Computed values

HSE run on zinc monoselenide (ZnSe) (R3m, rhombohedral) finished: bulk modulus = 62 GPa [lab value: ZnSe (F-43m): bulk modulus 64 GPa]
r²SCAN run on ordered In₀.₅Al₀.₅As₀.₅Sb₀.₅ (P4/mmm, tetragonal) finished: bulk modulus = 69 GPa
r²SCAN run on HgZn₅SSe₅ (R3, rhombohedral) finished: energy of formation = -0.74 eV per atom
M06-2X run on C₂Cl₄N₃P (Cmcm, orthorhombic), +0.5% biaxial strain in the (001) plane finished: calculated smallest direct gap = 7.596 eV
HSE run on BaMgAg2As2O8 (P-3), on the lattice of BaMgAg2V2O8 (remark: doubtful) finished: hole mass (harmonic mean over directions) = 1.904 m_e
GGA-PBEsol run on Co₄NiCu₅ intermetallic (Cm, monoclinic), +2.4% biaxial strain in the (100) plane finished: net moment = 0.68 μB per atom
PET-MAD-S 1.6 (machine-learned potential) run on HfZr3Si8 (P-1) finished: transverse speed of sound in a polycrystal = 4.071 km/s, elastic Debye temperature = 524.7 K
HSE run on MgCdHg2Se4 (I-42m), +2% biaxial strain in the (110) plane finished: strain normal to the (110) plane = -1.783 %